First-principles data

## LiPb11Sn4Te16 (Cm), no spin
HSEsol results
density: 7.73 g/cm³

## D019 yttrium trialuminide (P6_3/mmc)
r²SCAN results
density: 3.59 g/cm³
energy relative to competing phases: -27 meV per atom
cohesive energy: 4.19 eV atom⁻¹
D(E_F): 0.34 per eV per atom
expt.: YAl3 (phase not stated): density = 3.613 g/cm³ (X-ray density)

## K2NiF4-type Ba2ZrO4
r²SCAN results
density: 6.02 g/cm³
energy relative to competing phases: -9 meV per atom
cohesive energy: 6.40 eV atom⁻¹

## ScAu4 (I4/m)
MS2 results
density: 16.04 g/cm³
D(E_F): 0.28 per eV per atom

## C5H4O3N2S2 (P-1)
r2SCAN+rVV10 results
density: 1.99 g/cm³
energy relative to competing phases: 160 meV per atom
cohesive energy: 4.92 eV atom⁻¹

## Pd4Se (P-42_1c)
r²SCAN results
density: 10.59 g/cm³
energy relative to competing phases: -7 meV per atom
cohesive energy: 3.95 eV atom⁻¹
D(E_F): 0.45 per eV per atom
expt.: density = 10.74 g/cm³ (pycnometry)

## Sr3Sc2O6 (I4/mmm)
r2SCAN+rVV10 results
density: 4.56 g/cm³
energy relative to competing phases: 43 meV per atom
cohesive energy: 6.28 eV atom⁻¹

## Ti2InC MAX phase
r²SCAN results
density: 6.16 g/cm³
energy relative to competing phases: -42 meV per atom
cohesive energy: 5.64 eV atom⁻¹
D(E_F): 0.28 per eV per atom
expt.: density = 6.2 g/cm³ (theoretical density from lattice parameters)

## Ba2S3 (I41md)
r²SCAN results
density: 4.22 g/cm³
energy relative to competing phases: 49 meV per atom
cohesive energy: 4.51 eV atom⁻¹
expt.: density = 4.13 g/cm³ (single crystal, X-ray density, X-ray diffraction)

## Gd2Co7 (R-3m)
r²SCAN results
density: 9.23 g/cm³
energy relative to competing phases: 2 meV per atom
cohesive energy: 4.65 eV atom⁻¹
D(E_F): 0.98 per eV per atom

## Sc22Ge20B (I4mm), no spin
r²SCAN results
density: 4.99 g/cm³
cohesive energy: 4.86 eV atom⁻¹
D(E_F): 0.433 per eV per atom

## NaCa7Sn4Se16 (C2/m)
HSEsol results
density: 4.33 g/cm³
energy relative to competing phases: 87 meV per atom

## MgIn2 (I4/mmm)
r²SCAN results
density: 5.88 g/cm³
energy relative to competing phases: 35 meV per atom
cohesive energy: 2.24 eV atom⁻¹
D(E_F): 0.39 per eV per atom

## V-phase Sc2AlSi2, no spin
r2SCAN+rVV10 results
density: 3.33 g/cm³
cohesive energy: 5.12 eV atom⁻¹
D(E_F): 0.314 per eV per atom

## CsCl-type LiAg
r²SCAN results
density: 6.14 g/cm³
energy relative to competing phases: 11 meV per atom
cohesive energy: 2.38 eV atom⁻¹
D(E_F): 0.28 per eV per atom
expt.: density = 5.99 g/cm³ (CsCl type)

## Y3WO7 (C222_1)
r²SCAN results
density: 6.51 g/cm³
energy relative to competing phases: 52 meV per atom
cohesive energy: 7.05 eV atom⁻¹

## Sr3Bi2O (Pbam), no spin
r²SCAN results
density: 6.22 g/cm³
cohesive energy: 3.73 eV atom⁻¹
D(E_F): 0.078 per eV per atom

## Ga3SiCN3 (Pmn2_1)
r²SCAN results
density: 5.45 g/cm³
energy relative to competing phases: 77 meV per atom
cohesive energy: 4.95 eV atom⁻¹

## Mn2VGa (Fm-3m)
r²SCAN results
density: 6.88 g/cm³
energy relative to competing phases: -43 meV per atom
cohesive energy: 3.79 eV atom⁻¹
D(E_F): 0.50 per eV per atom

## Nd4Au5Zn3 (Pm)
r²SCAN results
density: 11.05 g/cm³
energy relative to competing phases: 6 meV per atom
D(E_F): 0.56 per eV per atom

## Al5Sb3Te3 (P222_1)
r2SCAN+rVV10 results
density: 4.39 g/cm³
energy relative to competing phases: 10 meV per atom
cohesive energy: 3.51 eV atom⁻¹

## CaSnSe2 (R-3m)
r²SCAN results
density: 4.85 g/cm³
energy relative to competing phases: 70 meV per atom
cohesive energy: 3.92 eV atom⁻¹

## PbZrO4 (I4_1/a)
r2SCAN+rVV10 results
density: 8.31 g/cm³
energy relative to competing phases: 38 meV per atom
cohesive energy: 5.76 eV atom⁻¹

## La6Ir3Ag (P2_1/m)
r2SCAN+rVV10 results
density: 8.49 g/cm³
energy relative to competing phases: 18 meV per atom
cohesive energy: 5.73 eV atom⁻¹
D(E_F): 0.62 per eV per atom

## SrScF5 (C2/c)
r²SCAN results
density: 4.41 g/cm³
energy relative to competing phases: 4 meV per atom
cohesive energy: 5.72 eV atom⁻¹

## Mn3Co8Si5 (Pm-3m)
r²SCAN results
density: 7.46 g/cm³
energy relative to competing phases: 5 meV per atom
cohesive energy: 4.91 eV atom⁻¹
D(E_F): 0.19 per eV per atom

## AlSiSe3 (P-31m)
r2SCAN+rVV10 results
density: 4.25 g/cm³
energy relative to competing phases: 1 meV per atom
cohesive energy: 4.06 eV atom⁻¹

## BiInO2 (P6_3/mmc)
r2SCAN+rVV10 results
density: 8.88 g/cm³
energy relative to competing phases: 58 meV per atom
cohesive energy: 4.11 eV atom⁻¹
D(E_F): 0.13 per eV per atom

## Ca3Pd2Bi3 (Cmcm)
r2SCAN+rVV10 results
density: 7.68 g/cm³
energy relative to competing phases: 24 meV per atom
cohesive energy: 3.72 eV atom⁻¹
D(E_F): 0.31 per eV per atom

## In(SH)S (Pmn2_1)
r2SCAN+rVV10 results
density: 3.52 g/cm³
energy relative to competing phases: 58 meV per atom
cohesive energy: 3.27 eV atom⁻¹

## SrCa3Ni (P-1)
r2SCAN+rVV10 results
density: 2.47 g/cm³
energy relative to competing phases: 43 meV per atom
cohesive energy: 2.70 eV atom⁻¹
D(E_F): 0.76 per eV per atom

## CeRuSn (C2/m)
r²SCAN results
density: 8.71 g/cm³
energy relative to competing phases: -143 meV per atom
cohesive energy: 5.21 eV atom⁻¹
D(E_F): 0.60 per eV per atom